Computed values

formula, case, method, remark, "O 1s binding energy shift without final-state effects, relative to the O average in the defect-free film [eV]", defect-induced initial-state shift in the O 1s binding energy of the same atom [eV]
a-InGaZnO4, "O atom (bonded to 2 In and 2 Ga; 2.83 Å from the defect) at an O vacancy holding one H (charge +1; as H on metal; the missing O was bonded to 1 In, 1 Ga and 1 Zn; nearest metals Ga at 1.7 Å, Zn at 2.1 Å, In at 2.3 Å, Zn at 2.8 Å and Zn at 3.0 Å)", r2SCAN, "not checked against measurements; a learned potential made the glass; without the cell's charged background, about 0.2 eV higher per unit of positive charge; with the core hole its sign may differ", 0.01, 0.11